Computed values

According to r2SCAN-D4//ωB97X-D3(BJ), the loss of Cl⁻ from BCl(NH<sub>2</sub>)<sub>2</sub> on gas-phase electron attachment to leave neutral B(NH<sub>2</sub>)<sub>2</sub> (remark: not checked against measurements) has a thermochemical threshold energy at 0 K of 1.59 eV.
According to transition-state theory on rev-vdW-DF2//r2SCAN+rVV10, tetrakis(tert-butoxo)hafnium adsorbed on a full inhibitor layer of acetylacetone (enol) (bound by Hacac + NH2* → C5H7O2* + NH3; 3.4 per nm²) on amorphous Si<sub>3</sub>N<sub>4</sub> film surface with NH<sub>2</sub> and NH site densities of 4.3 and 4.3 nm⁻², respectively (supercell area 1.16 nm², p<sub>gas</sub> = 10 Pa) (remark: not checked against measurements; crowded by its periodic images; one patch of a glass that a learned potential made; the slab has a lower form; with estimated vibrations) has a log10 of the equilibrium fractional coverage by the intact molecule, ignoring reactions (250 °C) of -9.3.
According to PBEsol (partly with r2SCAN force constants) + T-matrix and Boltzmann transport, a tungsten substitutional (W<sub>Si</sub>) in Si-I (1×10^20 uncharged defects per cm³, each with 2 unpaired electrons) (remark: the same calculation in r2SCAN missed its lab check; leaves out scattering by the defect's spin or reorientation; from a small supercell, whose images affect the defect strongly) has a reduction of the lattice thermal conductivity at 300 K of 65 % and an added thermal resistivity at 300 K of 14 m K/kW.
At the detailed balance with unit sticking on optB88-vdW//rev-vdW-DF2 level, the CH<sub>3</sub>C(CH<sub>2</sub>)CH<sub>3</sub>–MoSi<sub>2</sub>(110) adsorption system (tetragonal substrate, molybdenum/silicon surface termination) (remark: the same calculation in rev-vdW-DF2 missed its lab check on binding energies) shows a log10 of the desorption rate constant in s⁻¹ (200 °C) of 7.2, a log10 of the desorption rate constant in s⁻¹ (300 °C) of 9.2 and a log10 of the desorption rate constant in s⁻¹ (400 °C) of 10.5.
According to scalar-relativistic MP2, a free pair of neutral niobium and barium atoms (lowest electronic state found, unrestricted calculation) (remark: unlike r2SCAN's) has a net number of unpaired spins (2.2 Å apart) of 1.
According to B2GP-PLYP-D3(BJ)//ωB97X-D3(BJ), gaseous OsO (name: osmium monoxide) (remark: not checked against measurements) has an anion vertical detachment energy of 2.07 eV.
According to r2SCAN with HSE06 band edges, interstitial copper (Cu<sub>i</sub>) in ferroelectric orthorhombic HfO<sub>2</sub> (remark: a lower state may be missing; less sure for a partly filled d or f shell; the carriers may be the host's own; a charge may not be stable; the host's gap may be too narrow) has a transition level above valence band (+3/+2) of 0.66 eV and a transition level below conduction band (+3/+2) of 5.42 eV.
At the HSE06 on r2SCAN geometries level, substitutional Ti on the Si site at the Si-core 30° Shockley partial in the basal plane of hexagonal SiC (space group P6<sub>3</sub>mc, hexagonal) (4H polytype, Burgers vector 1/3⟨1-100⟩, line along ⟨11-20⟩, glide plane (0001), core structure: glide set, with its core atoms paired along the line, one defect per 12.3 Å of line) (remark: the same calculation in r2SCAN missed its lab check in Si) shows a binding energy to the dislocation (positive if they attract, charge 0) of 0.63 eV.
According to transition-state theory on r2SCAN+rVV10, pentakis(dimethylamido)tantalum adsorbed on a full inhibitor layer of butanethiol (bound by BuSH → C4H9S* + ½ H2; 5.7 per nm²), less one molecule per cell, on bare Ru(0001) (1.57 nm² cell) (remark: not checked against measurements; with estimated vibrations) has a log10 of the rate constant of molecular desorption in s⁻¹ (150 °C) of 12.7.
At the RPBE ΔSCF on r2SCAN+rVV10 geometries level, a C atom (bonded to 2 H and O, and to Rh of the surface) of intact adsorbed HCHO on bare Rh(111) (coverage 1.01 per nm²) (remark: not checked against measurements) shows a core-level C 1s binding-energy shift (relative to C bonded to 2 H and O in gaseous HCHO, after adding the adsorbate-free surface's work function) of -5.11 eV.
At the ωB97M-V/C-PCM//B3LYP-D4 level, the splitting of the Ge–H bond in GeH(GeH<sub>3</sub>)<sub>2</sub>–H (a cluster mimicking Ge) on reaction with HCl under aqueous conditions (microsolvated by 3 additional H2O, c(preassociated etchant) = 1 mol/L, direct path without an adduct) (remark: this method missed its lab check; ωB97M-V's barriers for Ge and SiGe are far above those from measured etch rates) shows a Gibbs energy barrier at 25 °C (largest rise from the reactants or any minimum reached first) of 121.3 kJ/mol and a log10 of the Eyring rate per bond in s⁻¹ (25 °C, 1 mol/L of preassociated etchant) of -8.5.
At the PBEsol level, wurtzite GaN with 4.17% B on the cation sublattice ((0001) film, in-plane biaxial strain +2%, a single quasi-random Ga<sub>46</sub>B<sub>2</sub>N<sub>48</sub> configuration) (remark: not checked against measurements) shows an electromechanical coupling kt² of 2.5 %.
At the ωB97M-V//ωB97X-D3(BJ) level, the gas-phase dissociation Co(allyl)(CO)⁺ → Co(allyl)⁺ + CO (remark: not checked against measurements; spin-contaminated) shows a dissociation energy at 0 K of 1.51 eV.
According to harmonic transition-state theory on RPBE//rev-vdW-DF2, CHOH* → HCO* + H* on the Sc/Si-terminated ScSi(010) surface (lattice constants c < a < b) (remark: the program warned about an electronic state) has a log10 of the forward rate constant in s⁻¹ (200 °C) of 8.7, a log10 of the forward rate constant in s⁻¹ (300 °C) of 9.5, a log10 of the forward rate constant in s⁻¹ (400 °C) of 10.1 and a log10 of the backward rate constant in s⁻¹ (300 °C, per site at unit coverages) of -2.6.
According to optB88-vdW//rev-vdW-DF2, the HF/Mo(321) adsorption system (remark: the same calculation in rev-vdW-DF2 missed its lab check) has an adsorption energy (negative if bound) of -0.55 eV.
According to PBEsol, Al (space group Fm-3m) (r2SCAN structure) has a ballistic conductance per area (across the (001) plane) of 1.54 ×10¹⁵ S/m², a ballistic conductance per area (across the (110) plane) of 1.45 ×10¹⁵ S/m² and a ballistic conductance per area (across the (111) plane) of 1.47 ×10¹⁵ S/m².
According to r2SCAN+rVV10, the reaction PhPO3H2 → C6H6O3P* + H* (by O-H scission, opening one of the surface's Si-O bonds; PhPO3H2 = phenylphosphonic acid) on a-SiO<sub>2</sub> with an OH site density of 4.1 sites/nm² (1.45 nm² periodic slab model) (remark: this method missed its lab check on barriers; one patch of a glass that a learned potential made; the slab has a lower form) has an activation barrier (from the adsorbed state) of 1.25 eV and a transition-state energy (relative to the separated reactants) of -0.43 eV.
According to ωB97M-V//ωB97X-D3(BJ), the gas-phase dissociation Cu(acac)⁻ → Cu + acac⁻ (acac: acetylacetonato) (remark: not checked against measurements) has a dissociation energy at 0 K of 0.99 eV.
According to CCSD(T)//ωB97X-D3(BJ), the gas-phase dissociation GaHEt → GaH + C2H5 (remark: not checked against measurements) has a bond dissociation energy at 0 K of 1.24 eV.
At the ωB97M-V without VV10//ωB97X-D3(BJ) level, gaseous SiMe2(NMe2)2 (name: bis(dimethylamino)dimethylsilane) (remark: not checked against measurements) shows a mean static electronic polarizability of 17.6 Å³.
At the DD-PBE0 on HSE06 geometries level, a fluorine dopant on an oxygen site complexed with interstitial fluorine (F<sub>O</sub>–F<sub>i</sub>) in bixbyite In<sub>2</sub>O<sub>3</sub> (space group Ia-3, cubic) (charge +1, spin 1/2, about C1 symmetry, nucleus: In with 6 O at 2.09 to 2.22 Å, 2.09 Å from the atom with the most spin) shows a quadrupole coupling eQVzz/h of ¹¹⁵In of 197 MHz and a net spin on the atom (in its Voronoi cell) of -0.008 electrons.
At the ωB97M-V//ωB97X-D3(BJ) level, the gas-phase reaction AlF<sub>3</sub>(CO)⁻ → AlF<sub>2</sub>(CO) + F⁻ (remark: not checked against measurements) shows a dissociation energy at 0 K of 4.81 eV.
At the r²SCAN level, tetragonal Nb<sub>5</sub>Pd<sub>4</sub>P<sub>4</sub> (space group I4/m, tetragonal) (r2SCAN-optimized geometry) shows a ballistic conductance per area (across the (001) plane) of 0.336 ×10¹⁵ S/m², a ballistic conductance per area (across the (100) plane) of 0.318 ×10¹⁵ S/m², a ballistic conductance per area (across the (110) plane) of 0.319 ×10¹⁵ S/m², a ballistic conductance per area (across the (101) plane) of 0.333 ×10¹⁵ S/m² and a ballistic conductance per area (across the (111) plane) of 0.329 ×10¹⁵ S/m².
According to r2SCAN with a full core hole, an O atom (neighbours Zn at 1.92 Å (which has 5 O), In at 2.00 Å (5 O), In at 2.06 Å (6 O)) in amorphous In-Ga-Zn oxide (In:Ga:Zn = 4:1:1) (defect-free, quenched sample 2, 1 eV broadening, energy scale calibrated to ZnO's measured peak) (remark: not checked against measurements; a learned potential made the glass) has a peak cross-section of the O K-edge absorption (1st of 3 peaks) of 0.78 Mb, a peak cross-section of the O K-edge absorption (2nd of 3 peaks) of 0.86 Mb and a peak cross-section of the O K-edge absorption (3rd of 3 peaks) of 0.55 Mb.
According to DD-PBE0 on HSE06 geometries, a fluorine dopant on an oxygen site complexed with interstitial fluorine (F<sub>O</sub>–F<sub>i</sub>) in monoclinic InGaZnO<sub>4</sub> (space group P2/m, monoclinic) (Ga and Zn ordered in rows, charge +2, spin 1, on the O site with 2 Ga and 2 Zn at a mean 1.99 Å, about C1 symmetry, nucleus: In with 6 O at 2.15 to 2.24 Å, 3.08 Å from the atom with the most spin) (remark: the defect's images may have set the spin's place; the isotropic part lacks core polarization) has an isotropic ¹¹⁵In hyperfine coupling a of -7.84 MHz and an axial ¹¹⁵In hyperfine coupling b (A∥ = a + 2b) of -0.32 MHz.
According to binary-encounter-Bethe (BEB) theory on Hartree-Fock orbitals with an ωB97M-V threshold, gaseous RhI(CO)3 (name: tricarbonyliodorhodium) (remark: not checked against measurements; Hartree-Fock's electronic state may differ from DFT's) has an electron-impact ionization rate coefficient (Maxwellian electrons, kT = 2 eV) of 9.8e-16 m³/s, an electron-impact ionization rate coefficient (Maxwellian electrons, kT = 3 eV) of 5.9e-15 m³/s, an electron-impact ionization rate coefficient (Maxwellian electrons, kT = 5 eV) of 3e-14 m³/s and an electron-impact ionization rate coefficient (Maxwellian electrons, kT = 10 eV) of 1.3e-13 m³/s.
According to r2SCAN+rVV10, a tetragonal P4mm KNbO<sub>3</sub>(001) slab between two Ni-terminated NiAl(001) contacts held at the same potential (17 cation planes thick, ending in NbO2, CsCl-type NiAl strained to fit the film, abrupt single-domain model, at the interface that the polarization points away from) (remark: not checked against measurements) has a distance from the film's outermost cations to the electrode's first plane of 2.01 Å, a buckling of the electrode's first plane of 0.00 Å, a Bader charge of the nearer half of the electrode of 0.96 e/nm², a mean Bader charge of the film's outermost O of -1.20 e and a greatest height of the film's O beyond its outermost cations of 0.09 Å.
According to PBEsol + Boltzmann transport, bcc Mo(110) under a thin melt-quenched SiC layer (layer of 45 atoms per nm², mean of 2 samples, 112 Å² surface cell) (remark: the same calculation in r2SCAN missed its lab check; a learned potential made the layer) has a diffuseness 1 - p of electron scattering (share of drift momentum lost, 0 if specular) of 0.759, an added resistivity times thickness per surface of a thick film (averaged over current directions) of 7.78 μΩ cm nm, an added resistivity times thickness per surface of a thick film (current along [001]) of 9.06 μΩ cm nm and an added resistivity times thickness per surface of a thick film (current along [1-10]) of 6.47 μΩ cm nm.
According to ωB97X-D3(BJ), the gas-phase reaction TiBr<sub>4</sub> + CH<sub>3</sub>OH → Ti(CH<sub>3</sub>O)Br<sub>3</sub> + HBr has a Ti-O distance (new bond in the first product) of 1.71 Å, a Ti-O Mayer bond order (new bond in the first product) of 1.18, a Hirshfeld charge on the Ti in the first product of 0.40 e, a H-Br distance (new bond in the second product) of 1.42 Å and a H-Br Mayer bond order (new bond in the second product) of 0.99.
At the r2SCAN+rVV10 level, the reaction Si-O + HF → Si-F + H-O of one molecule with one Si-O bond in a-SiO_x with x = 1.5 (simulation cell: Si<sub>44</sub>O<sub>66</sub>) (cleavage of one 1.66 Å bond selected for a low-lying TS, attacked Si coordinated to 3 O and 1 Si, departing O to 2 Si, bond angle 121° at that O) (remark: not checked against measurements; the glass is a bond-switching model) shows an energy of the molecule beside the bond before it reacts (relative to the free gas and the empty glass) of -0.54 eV.
According to r2SCAN+rVV10//rev-vdW-DF2, the dissociation of adsorbed SiH<sub>3</sub>N(CH<sub>3</sub>)<sub>2</sub> into adsorbed N(CH<sub>3</sub>)<sub>2</sub> and SiH<sub>3</sub> on the Si-terminated NbSi<sub>2</sub>(10-12) surface (remark: the same calculation in rev-vdW-DF2 missed its lab check; the saddle has no imaginary mode on a rigid slab; it probably has a faster way to split) has an activation barrier from the adsorbed reactant of 0.38 eV and an energy of the transition state relative to the gas-phase reactant of -1.45 eV.
At the r2SCAN + transition-state theory with r2SCAN vibrations level, the La monovacancy on C15 Al<sub>2</sub>La(331) with La termination (most stable termination, unreconstructed) (remark: this method missed its lab check on pure metals' adatoms; this ideal face wouldn't be stable in equilibrium) shows a log10 of the defect's own diffusion coefficient in cm²/s at 300 °C (along [-110]) of -18.5, a log10 of the surface mass-transport diffusivity δD in cm³/s at 100 °C (along [-110], stoichiometric crystal) of -48.8, a log10 of the surface mass-transport diffusivity δD in cm³/s at 300 °C (along [-110], stoichiometric crystal) of -35.0 and a log10 of the surface mass-transport diffusivity δD in cm³/s at 400 °C (along [-110], stoichiometric crystal) of -31.2.